Within LAK, Zr5Pb3 in P63/mcm is found to have a near-Fermi-level density of states (DOS, window half-width ≈ 0.4 eV) of 0.630 states/eV per atom.